- LaPtCu4 (F-43m), Ga_{Pt}, substituted fraction x = 1/4: MS1 density of states within about 0.4 eV of the Fermi level 0.443 states/eV per atom